DFT results

crystal, symmetry, case, functional, remark, result
MgRuAs, P-62m, "(10-10) surface, 11.6 Å film", rMS-RPBEl, -, density of states within about 0.2 eV of the Fermi level 0.583 states/eV per atom
(1 1 0) Nb3Ti surface, Fm-3m, thickness t = 13.8 Å, DFT-HSE06, -, density of states within about 0.2 eV of the Fermi level 1.204 states/eV per atom
(1 1 0) PdPt2 surface, I4/mmm, thickness t = 9.8 Å, DFT-HSE06, -, density of states within about 0.2 eV of the Fermi level 0.957 states/eV per atom
(11-20) CScSnZr surface, P-6m2, thickness t = 8.3 Å, DFT-r2SCAN, -, density of states within about 0.2 eV of the Fermi level 0.562 states/eV per atom
MgScNiCu, F-43m, "(110) surface, 4.4 Å film", TASK, -, density of states within about 0.2 eV of the Fermi level 0.797 states/eV per atom
(1 1 0) Ag3RhZn4 surface, P4/mmm, thickness t = 4.3 Å, HISS, doubtful, density of states within about 0.2 eV of the Fermi level 0.220 states/eV per atom
(11-20) ordered LaCuGe0.5Sn0.5 surface, P-6m2, thickness t = 6.6 Å, r2SCAN+SOC, -, density of states within about 0.2 eV of the Fermi level 0.749 states/eV per atom
AgInSeTe, R3m, -, DFT-r2SCAN, -, density of states within about 0.2 eV of the Fermi level 0.244 states/eV per atom; mean Fermi velocity 3.242 10⁵ m/s
(1 1 0) MgTi2Zr3 surface, P4/mmm, thickness t = 6.4 Å, r2SCAN+SOC, -, density of states within about 0.2 eV of the Fermi level 1.541 states/eV per atom
Pt3Ru, -, "(110) film, ~10 Å thick ({100} of the parent cubic lattice), outermost Pt replaced by Ni", DFT-PBEsol, -, density of states within about 0.2 eV of the Fermi level 1.470 states/eV per atom; spin polarisation near the Fermi level -1.43 %; largest spin moment on one atom 0.561 μB
hafnium dodecaboride (HfB12), Fm-3m, "(0 0 1) slab, thickness t = 3.7 Å", TM, -, density of states within about 0.2 eV of the Fermi level 0.458 states/eV per atom
(1 1 0) Mo8TaW2 surface, C2/m, thickness t = 8.3 Å, r2SCAN+SOC, -, density of states within about 0.2 eV of the Fermi level 0.832 states/eV per atom